Calculated properties

Compound; Symmetry; Case; Method; Remark; Result
V; Im-3m; Cl trapped at a vacancy, Cl next to 10 V, including the vacancy's formation, Cl taken from HCl with release of H2; r2SCAN; "not checked against measurements; run without spin, though r2SCAN would give the crystal moments"; "solution energy without ZPE correction 1.93 eV; ZPE-corrected solution energy 1.92 eV"
fifth intermediate in the aqueous cleavage of the Si-O bond of SiF3-OGe(OH)3 (a cluster model of SiGe's oxide) by water (helped by H3PO4); -; "3 further explicit waters, etchant at 1 mol/L, associative path; at this point: adduct"; ωB97M-V/SMD//B3LYP-D4; -; bond order (Wiberg) of the Si–O linkage to the departing fragment 0.38
Mg-Ta codoped zincblende GaN with 16.7% and 8.33% of the cations replaced, respectively; -; zero stress, one Ga₃₆Mg₈Ta₄N₄₈ special quasirandom structure (SQS); r2SCAN+rVV10; not checked against measurements; unit-cell parameter a 4.555 Å
Co at the Σ9 symmetric tilt GB in fcc Ir with boundary plane (221) and tilt axis [11̄0]; -; on Ir sites, solute coverage 4.51 atoms/nm²; LDA; -; magnetic moment of the Co impurity 1.47 μ_B